binary-encounter-Bethe (BEB) theory on Hartree-Fock orbitals with an ωB97M-V threshold predicts that gaseous SbO2Br (name: bromodioxoantimony) (remark: not checked against measurements) has a Maxwellian-averaged ionization rate coefficient at an electron temperature of 2 eV of 1.3e-16 m³/s, a Maxwellian-averaged ionization rate coefficient at an electron temperature of 3 eV of 1.4e-15 m³/s, a Maxwellian-averaged ionization rate coefficient at an electron temperature of 5 eV of 1.1e-14 m³/s and a Maxwellian-averaged ionization rate coefficient at an electron temperature of 10 eV of 6.1e-14 m³/s. binary-encounter-Bethe (BEB) theory on Hartree-Fock orbitals with an ωB97M-V threshold gives gaseous Ir(O2CH) (name: (formato)iridium) (remark: not checked against measurements; Hartree-Fock's electronic state may differ from DFT's; a ground state's spin is unsure) a Maxwellian-averaged ionization rate coefficient at an electron temperature of 2 eV of 3.4e-16 m³/s, a Maxwellian-averaged ionization rate coefficient at an electron temperature of 3 eV of 2.5e-15 m³/s, a Maxwellian-averaged ionization rate coefficient at an electron temperature of 5 eV of 1.5e-14 m³/s and a Maxwellian-averaged ionization rate coefficient at an electron temperature of 10 eV of 7.5e-14 m³/s. binary-encounter-Bethe (BEB) theory on Hartree-Fock orbitals with an ωB97M-V threshold gives gaseous AlH2Et (name: ethyldihydridoaluminium) (remark: not checked against measurements) a Maxwellian-averaged ionization rate coefficient at an electron temperature of 2 eV of 2.5e-16 m³/s, a Maxwellian-averaged ionization rate coefficient at an electron temperature of 3 eV of 2.1e-15 m³/s, a Maxwellian-averaged ionization rate coefficient at an electron temperature of 5 eV of 1.4e-14 m³/s and a Maxwellian-averaged ionization rate coefficient at an electron temperature of 10 eV of 7.2e-14 m³/s. binary-encounter-Bethe (BEB) theory on Hartree-Fock orbitals with an ωB97M-V threshold predicts that gaseous IrH(CO) (name: carbonylhydridoiridium) (remark: not checked against measurements; Hartree-Fock's electronic state may differ from DFT's) has a Maxwellian-averaged ionization rate coefficient at an electron temperature of 2 eV of 5e-16 m³/s, a Maxwellian-averaged ionization rate coefficient at an electron temperature of 3 eV of 3.2e-15 m³/s, a Maxwellian-averaged ionization rate coefficient at an electron temperature of 5 eV of 1.7e-14 m³/s and a Maxwellian-averaged ionization rate coefficient at an electron temperature of 10 eV of 7.6e-14 m³/s. binary-encounter-Bethe (BEB) theory on Hartree-Fock orbitals with an ωB97M-V threshold gives gaseous NbMe (name: methylniobium) (remark: not checked against measurements; Hartree-Fock's electronic state may differ from DFT's) a Maxwellian-averaged ionization rate coefficient at an electron temperature of 2 eV of 1.4e-15 m³/s, a Maxwellian-averaged ionization rate coefficient at an electron temperature of 3 eV of 6.6e-15 m³/s, a Maxwellian-averaged ionization rate coefficient at an electron temperature of 5 eV of 2.7e-14 m³/s and a Maxwellian-averaged ionization rate coefficient at an electron temperature of 10 eV of 9.7e-14 m³/s. binary-encounter-Bethe (BEB) theory on Hartree-Fock orbitals with an ωB97M-V threshold gives gaseous GeCl4(PMe3) (name: tetrachloro(trimethylphosphine)germanium) (remark: not checked against measurements) a Maxwellian-averaged ionization rate coefficient at an electron temperature of 2 eV of 5e-16 m³/s, a Maxwellian-averaged ionization rate coefficient at an electron temperature of 3 eV of 4.5e-15 m³/s, a Maxwellian-averaged ionization rate coefficient at an electron temperature of 5 eV of 3.3e-14 m³/s and a Maxwellian-averaged ionization rate coefficient at an electron temperature of 10 eV of 1.8e-13 m³/s. binary-encounter-Bethe (BEB) theory on Hartree-Fock orbitals with an ωB97M-V threshold predicts that gaseous GaCl2(OPh) (name: dichloro(phenoxo)gallium) (remark: not checked against measurements) has a Maxwellian-averaged ionization rate coefficient at an electron temperature of 2 eV of 5.8e-16 m³/s, a Maxwellian-averaged ionization rate coefficient at an electron temperature of 3 eV of 4.3e-15 m³/s, a Maxwellian-averaged ionization rate coefficient at an electron temperature of 5 eV of 2.7e-14 m³/s and a Maxwellian-averaged ionization rate coefficient at an electron temperature of 10 eV of 1.4e-13 m³/s. binary-encounter-Bethe (BEB) theory on Hartree-Fock orbitals with an ωB97M-V threshold predicts that gaseous TeMe(SH) (name: methyl(sulfanyl)tellurium) (remark: not checked against measurements) has a Maxwellian-averaged ionization rate coefficient at an electron temperature of 2 eV of 8.1e-16 m³/s, a Maxwellian-averaged ionization rate coefficient at an electron temperature of 3 eV of 5e-15 m³/s, a Maxwellian-averaged ionization rate coefficient at an electron temperature of 5 eV of 2.5e-14 m³/s and a Maxwellian-averaged ionization rate coefficient at an electron temperature of 10 eV of 1.1e-13 m³/s. binary-encounter-Bethe (BEB) theory on Hartree-Fock orbitals with an ωB97M-V threshold predicts that gaseous CrCp (name: (cyclopentadienyl)chromium) (remark: not checked against measurements; Hartree-Fock's electronic state may differ from DFT's) has a Maxwellian-averaged ionization rate coefficient at an electron temperature of 2 eV of 1.7e-15 m³/s, a Maxwellian-averaged ionization rate coefficient at an electron temperature of 3 eV of 7.7e-15 m³/s, a Maxwellian-averaged ionization rate coefficient at an electron temperature of 5 eV of 3.2e-14 m³/s and a Maxwellian-averaged ionization rate coefficient at an electron temperature of 10 eV of 1.2e-13 m³/s. binary-encounter-Bethe (BEB) theory on Hartree-Fock orbitals with an ωB97M-V threshold gives gaseous In(NCO)2 (name: bis(isocyanato)indium) (remark: not checked against measurements) a Maxwellian-averaged ionization rate coefficient at an electron temperature of 2 eV of 2e-16 m³/s, a Maxwellian-averaged ionization rate coefficient at an electron temperature of 3 eV of 1.6e-15 m³/s, a Maxwellian-averaged ionization rate coefficient at an electron temperature of 5 eV of 1.1e-14 m³/s and a Maxwellian-averaged ionization rate coefficient at an electron temperature of 10 eV of 6.5e-14 m³/s. binary-encounter-Bethe (BEB) theory on Hartree-Fock orbitals with an ωB97M-V threshold gives gaseous AlMe3(AsH3) (name: (arsine)trimethylaluminium) (remark: not checked against measurements) a Maxwellian-averaged ionization rate coefficient at an electron temperature of 2 eV of 5.8e-16 m³/s, a Maxwellian-averaged ionization rate coefficient at an electron temperature of 3 eV of 4.4e-15 m³/s, a Maxwellian-averaged ionization rate coefficient at an electron temperature of 5 eV of 2.7e-14 m³/s and a Maxwellian-averaged ionization rate coefficient at an electron temperature of 10 eV of 1.3e-13 m³/s. binary-encounter-Bethe (BEB) theory on Hartree-Fock orbitals with an ωB97M-V threshold gives gaseous AlMe2(vinyl) (name: dimethyl(vinyl)aluminium) (remark: not checked against measurements) a Maxwellian-averaged ionization rate coefficient at an electron temperature of 2 eV of 3.5e-16 m³/s, a Maxwellian-averaged ionization rate coefficient at an electron temperature of 3 eV of 2.9e-15 m³/s, a Maxwellian-averaged ionization rate coefficient at an electron temperature of 5 eV of 1.9e-14 m³/s and a Maxwellian-averaged ionization rate coefficient at an electron temperature of 10 eV of 1e-13 m³/s. binary-encounter-Bethe (BEB) theory on Hartree-Fock orbitals with an ωB97M-V threshold gives gaseous C2H5Br (name: bromoethane) (remark: not checked against measurements) a Maxwellian-averaged ionization rate coefficient at an electron temperature of 2 eV of 3e-16 m³/s, a Maxwellian-averaged ionization rate coefficient at an electron temperature of 3 eV of 2.3e-15 m³/s, a Maxwellian-averaged ionization rate coefficient at an electron temperature of 5 eV of 1.5e-14 m³/s and a Maxwellian-averaged ionization rate coefficient at an electron temperature of 10 eV of 7.2e-14 m³/s. binary-encounter-Bethe (BEB) theory on Hartree-Fock orbitals with an ωB97M-V threshold predicts that gaseous AsHMe (name: hydrido(methyl)arsenic) (remark: not checked against measurements) has a Maxwellian-averaged ionization rate coefficient at an electron temperature of 2 eV of 3.9e-16 m³/s, a Maxwellian-averaged ionization rate coefficient at an electron temperature of 3 eV of 2.6e-15 m³/s, a Maxwellian-averaged ionization rate coefficient at an electron temperature of 5 eV of 1.4e-14 m³/s and a Maxwellian-averaged ionization rate coefficient at an electron temperature of 10 eV of 6.3e-14 m³/s. binary-encounter-Bethe (BEB) theory on Hartree-Fock orbitals with an ωB97M-V threshold gives gaseous V(OH)2 (name: dihydroxovanadium) (remark: not checked against measurements; Hartree-Fock's electronic state may differ from DFT's) a Maxwellian-averaged ionization rate coefficient at an electron temperature of 2 eV of 2e-16 m³/s, a Maxwellian-averaged ionization rate coefficient at an electron temperature of 3 eV of 1.4e-15 m³/s, a Maxwellian-averaged ionization rate coefficient at an electron temperature of 5 eV of 8.7e-15 m³/s and a Maxwellian-averaged ionization rate coefficient at an electron temperature of 10 eV of 4.5e-14 m³/s. binary-encounter-Bethe (BEB) theory on Hartree-Fock orbitals with an ωB97M-V threshold gives gaseous AlMe(OMe) (name: methoxo(methyl)aluminium) (remark: not checked against measurements) a Maxwellian-averaged ionization rate coefficient at an electron temperature of 2 eV of 6.8e-16 m³/s, a Maxwellian-averaged ionization rate coefficient at an electron temperature of 3 eV of 3.6e-15 m³/s, a Maxwellian-averaged ionization rate coefficient at an electron temperature of 5 eV of 1.8e-14 m³/s and a Maxwellian-averaged ionization rate coefficient at an electron temperature of 10 eV of 8e-14 m³/s. binary-encounter-Bethe (BEB) theory on Hartree-Fock orbitals with an ωB97M-V threshold predicts that gaseous SiF(OH)3 (name: fluorotrihydroxysilane) (remark: not checked against measurements) has a Maxwellian-averaged ionization rate coefficient at an electron temperature of 2 eV of 3.3e-17 m³/s, a Maxwellian-averaged ionization rate coefficient at an electron temperature of 3 eV of 4.7e-16 m³/s, a Maxwellian-averaged ionization rate coefficient at an electron temperature of 5 eV of 4.8e-15 m³/s and a Maxwellian-averaged ionization rate coefficient at an electron temperature of 10 eV of 3.6e-14 m³/s. binary-encounter-Bethe (BEB) theory on Hartree-Fock orbitals with an ωB97M-V threshold gives gaseous As(SH)3 (name: tris(sulfanyl)arsine) (remark: not checked against measurements) a Maxwellian-averaged ionization rate coefficient at an electron temperature of 2 eV of 6.4e-16 m³/s, a Maxwellian-averaged ionization rate coefficient at an electron temperature of 3 eV of 4.7e-15 m³/s, a Maxwellian-averaged ionization rate coefficient at an electron temperature of 5 eV of 2.7e-14 m³/s and a Maxwellian-averaged ionization rate coefficient at an electron temperature of 10 eV of 1.3e-13 m³/s. binary-encounter-Bethe (BEB) theory on Hartree-Fock orbitals with an ωB97M-V threshold predicts that gaseous ZnEt2(NH3) (name: amminediethylzinc) (remark: not checked against measurements) has a Maxwellian-averaged ionization rate coefficient at an electron temperature of 2 eV of 6.6e-16 m³/s, a Maxwellian-averaged ionization rate coefficient at an electron temperature of 3 eV of 4.3e-15 m³/s, a Maxwellian-averaged ionization rate coefficient at an electron temperature of 5 eV of 2.5e-14 m³/s and a Maxwellian-averaged ionization rate coefficient at an electron temperature of 10 eV of 1.2e-13 m³/s. binary-encounter-Bethe (BEB) theory on Hartree-Fock orbitals with an ωB97M-V threshold gives gaseous TiCl4(AsH3) (name: (arsine)tetrachlorotitanium) (remark: not checked against measurements; Hartree-Fock's electronic state may differ from DFT's) a Maxwellian-averaged ionization rate coefficient at an electron temperature of 2 eV of 3.2e-16 m³/s, a Maxwellian-averaged ionization rate coefficient at an electron temperature of 3 eV of 3.1e-15 m³/s, a Maxwellian-averaged ionization rate coefficient at an electron temperature of 5 eV of 2.4e-14 m³/s and a Maxwellian-averaged ionization rate coefficient at an electron temperature of 10 eV of 1.3e-13 m³/s. binary-encounter-Bethe (BEB) theory on Hartree-Fock orbitals with an ωB97M-V threshold gives gaseous In(NH2)2 (name: diamidoindium) (remark: not checked against measurements) a Maxwellian-averaged ionization rate coefficient at an electron temperature of 2 eV of 4.9e-16 m³/s, a Maxwellian-averaged ionization rate coefficient at an electron temperature of 3 eV of 3e-15 m³/s, a Maxwellian-averaged ionization rate coefficient at an electron temperature of 5 eV of 1.6e-14 m³/s and a Maxwellian-averaged ionization rate coefficient at an electron temperature of 10 eV of 7e-14 m³/s. binary-encounter-Bethe (BEB) theory on Hartree-Fock orbitals with an ωB97M-V threshold predicts that gaseous IrMeCl (name: chloro(methyl)iridium) (remark: not checked against measurements; its ionization threshold is unsure; Hartree-Fock's electronic state may differ from DFT's; a ground state's spin is unsure) has a Maxwellian-averaged ionization rate coefficient at an electron temperature of 2 eV of 3.4e-16 m³/s, a Maxwellian-averaged ionization rate coefficient at an electron temperature of 3 eV of 2.7e-15 m³/s, a Maxwellian-averaged ionization rate coefficient at an electron temperature of 5 eV of 1.7e-14 m³/s and a Maxwellian-averaged ionization rate coefficient at an electron temperature of 10 eV of 8.7e-14 m³/s. binary-encounter-Bethe (BEB) theory on Hartree-Fock orbitals with an ωB97M-V threshold gives gaseous WCl5(OMe2) (name: pentachloro(dimethyl ether)tungsten) (remark: not checked against measurements; its ionization threshold is unsure; Hartree-Fock's electronic state may differ from DFT's) a Maxwellian-averaged ionization rate coefficient at an electron temperature of 2 eV of 4.2e-16 m³/s, a Maxwellian-averaged ionization rate coefficient at an electron temperature of 3 eV of 3.9e-15 m³/s, a Maxwellian-averaged ionization rate coefficient at an electron temperature of 5 eV of 2.9e-14 m³/s and a Maxwellian-averaged ionization rate coefficient at an electron temperature of 10 eV of 1.7e-13 m³/s. binary-encounter-Bethe (BEB) theory on Hartree-Fock orbitals with an ωB97M-V threshold gives gaseous Ir(C5Me5)(C2H4)2 (name: bis(ethylene)(pentamethylcyclopentadienyl)iridium) (remark: not checked against measurements; Hartree-Fock's electronic state may differ from DFT's) a Maxwellian-averaged ionization rate coefficient at an electron temperature of 2 eV of 1.8e-15 m³/s, a Maxwellian-averaged ionization rate coefficient at an electron temperature of 3 eV of 1.1e-14 m³/s, a Maxwellian-averaged ionization rate coefficient at an electron temperature of 5 eV of 5.9e-14 m³/s and a Maxwellian-averaged ionization rate coefficient at an electron temperature of 10 eV of 2.8e-13 m³/s.